First-principles data

MACE-MPA-0 (machine-learned potential) gives CaBi2HfO6 (space group R3) a volume of 15 Å³/atom.
DFT-PBEsol predicts that CuLaSb (space group I41md) has a volume of 24 Å³/atom.